DFT results

LAK on r2SCAN geometries predicts that a Zn atom (bonded to 4 O; 3.41 Å from the defect) at an O vacancy (charge +2; the missing O was bonded to 2 In and 2 Zn; nearest metals Zn at 2.0 Å, In at 2.4 Å, Zn at 2.6 Å, In at 2.9 Å and Zn at 3.3 Å) in non-crystalline In-Zn oxide of metal composition In:Zn = 1:5 (remark: such values missed their lab check; a learned potential made the glass) has a ⁶⁷Zn NQCC (C_Q) of 22.6 MHz. LAK on r2SCAN geometries gives a Zn atom (bonded to 4 O; 2.98 Å from the defect) at interstitial H (charge -1; as a hydroxyl; nearest metals Zn at 2.4 Å, Zn at 2.5 Å, Zn at 2.6 Å, Zn at 2.6 Å and Zn at 2.8 Å) in amorphous Ga-Zn oxide (Ga:Zn = 1:5) (remark: such values missed their lab check; a learned potential made the glass; it may ionize in a larger cell; metals trap two of the electrons, and in HSE06 such forms are almost never as stable as charge +1; includes a lasting rearrangement of the glass) a ⁶⁷Zn NQCC (C_Q) of 20.7 MHz. r2SCAN gives a Zn atom (bonded to 4 O; 3.77 Å from the defect) at an O vacancy holding two H (charge +2; as one H on metal and a hydroxyl; the missing O was bonded to 4 Zn; nearest metals Zn at 1.9 Å, Zn at 1.9 Å, Zn at 2.0 Å, Zn at 2.0 Å and Ga at 3.6 Å) in amorphous In-Ga-Zn oxide (In:Ga:Zn = 5:1:6) (remark: such values missed their lab check; a learned potential made the glass) a ⁶⁷Zn NQCC (C_Q) of 9.3 MHz and a quadrupolar asymmetry of 0.14. HSE06 on r2SCAN geometries predicts that a Zn atom (bonded to 4 O; 3.68 Å from the defect) at an O vacancy holding one H (charge -1; as H on metal; the missing O was bonded to 2 In and 2 Zn; nearest metals In at 2.2 Å, In at 2.3 Å, Zn at 2.4 Å, Ga at 2.9 Å and Zn at 3.0 Å) in amorphous In-Ga-Zn oxide (In:Ga:Zn = 2:1:3) (remark: such values missed their lab check; a learned potential made the glass; it may ionize in a larger cell; metals trap two of the electrons, and in HSE06 such forms are almost never as stable as charge +1; the sign means little, as η is near 1) has a ⁶⁷Zn NQCC (C_Q) of -12.2 MHz. LAK on r2SCAN geometries gives a Zn atom (bonded to 4 O at 1.92 to 2.05 Å) in amorphous indium gallium zinc oxide with an atomic ratio of In:Ga:Zn = 2:1:2 (quenched sample no. 7, free of defects) (remark: such values missed their lab check; a learned potential made the glass) a ⁶⁷Zn NQCC (C_Q) of 24.3 MHz. LAK on r2SCAN geometries gives a Zn atom (bonded to 4 O; 3.82 Å from the defect) at an O vacancy (charge 0; the missing O was bonded to 4 In; nearest metals In at 1.4 Å, In at 2.0 Å, In at 2.4 Å, In at 2.5 Å and Zn at 3.3 Å) in non-crystalline In-Zn oxide of metal composition In:Zn = 1:1 (remark: such values missed their lab check; a learned potential made the glass) a ⁶⁷Zn NQCC (C_Q) of -17.9 MHz. r2SCAN predicts that a Zn atom (bonded to 4 O; 3.09 Å from the defect) at an O vacancy holding one H (charge +1; as H on metal; the missing O was bonded to 3 In; nearest metals In at 2.1 Å, In at 2.2 Å, In at 2.5 Å, Zn at 3.1 Å and Zn at 3.1 Å) in amorphous In-Zn oxide (In:Zn = 2:1) (remark: such values missed their lab check; a learned potential made the glass) has a ⁶⁷Zn NQCC (C_Q) of 26.0 MHz and a quadrupolar asymmetry of 0.32. HSE06 on r2SCAN geometries predicts that a Zn atom (bonded to 5 O; to 4 O without the defect; 2.47 Å from the defect) at interstitial H (charge -1; as a hydroxyl; nearest metals In at 2.4 Å, Zn at 2.5 Å, In at 2.7 Å, In at 2.9 Å and In at 2.9 Å) in non-crystalline In-Zn oxide of metal composition In:Zn = 5:1 (remark: such values missed their lab check; a learned potential made the glass; it may ionize in a larger cell; metals trap two of the electrons, and in HSE06 such forms are almost never as stable as charge +1) has a ⁶⁷Zn NQCC (C_Q) of -21.2 MHz. HSE06 on r2SCAN geometries predicts that a Zn atom (bonded to 4 O; 2.58 Å from the defect) at interstitial H (charge -1; as a hydroxyl; nearest metals Zn at 2.6 Å, In at 2.6 Å, Ga at 2.6 Å, Zn at 2.6 Å and Ga at 2.7 Å) in amorphous indium gallium zinc oxide with an atomic ratio of In:Ga:Zn = 5:1:3 (remark: such values missed their lab check; a learned potential made the glass; it may ionize in a larger cell; metals trap two of the electrons, and in HSE06 such forms are almost never as stable as charge +1; includes a lasting rearrangement of the glass) has a ⁶⁷Zn NQCC (C_Q) of 15.0 MHz. r2SCAN gives a Zn atom (bonded to 3 O and 1 H; to 4 O without the defect; 1.69 Å from the defect) at an O vacancy with one H 3.9 Å away (charge -1; as H on metal; the missing O was bonded to 4 Zn; the metals nearest to the vacant site are Zn at 1.6 Å, Zn at 1.8 Å, Zn at 1.9 Å, Zn at 2.1 Å and Zn at 2.9 Å) in amorphous Ga-Zn oxide (Ga:Zn = 1:2) (remark: such values missed their lab check; a learned potential made the glass; it may ionize in a larger cell; metals trap two of the electrons, and in HSE06 such forms are almost never as stable as charge +1) a ⁶⁷Zn NQCC (C_Q) of 19.7 MHz and a quadrupolar asymmetry of 0.54. r2SCAN gives a Zn atom (bonded to 4 O; 2.78 Å from the defect) at interstitial H (charge -1; as H on metal; nearest metals Zn at 1.7 Å, In at 1.8 Å, Zn at 2.8 Å, Ga at 3.1 Å and In at 3.2 Å) in amorphous indium gallium zinc oxide with an atomic ratio of In:Ga:Zn = 3:1:1 (remark: such values missed their lab check; a learned potential made the glass; usually not the lowest form at this charge) a ⁶⁷Zn NQCC (C_Q) of 34.0 MHz and a quadrupolar asymmetry of 0.41. LAK on r2SCAN geometries predicts that a Zn atom (neighbours O at 1.93, 1.96 and 1.99 Å; H at 1.63 Å; nearest metal In at 3.12 Å; 1.63 Å from the defect) at an O vacancy holding two H (charge +2; as one H on metal and a hydroxyl; the missing O was bonded to 1 In, 1 Ga and 1 Zn; nearest metals Zn at 1.9 Å, Ga at 1.9 Å, In at 2.3 Å, Ga at 3.3 Å and In at 3.7 Å) in amorphous indium gallium zinc oxide with an atomic ratio of In:Ga:Zn = 3:2:1 (remark: such values missed their lab check; a learned potential made the glass) has a ⁶⁷Zn NQCC (C_Q) of 15.5 MHz and a quadrupolar asymmetry of 0.63.